YRhGe [Pnma, no. 62]
functional: LDA
DOS near EF (about ±0.4 eV): 0.540 states/eV per atom

SnGeSi3 [C2/m], neutral Si vacancy (next to 1 Ge and 3 Sn), 30-atom cell, from the pure elements
functional: mBEEF
remark: doubtful: it includes the strain energy of another functional's geometry
formation enthalpy: 1.57 eV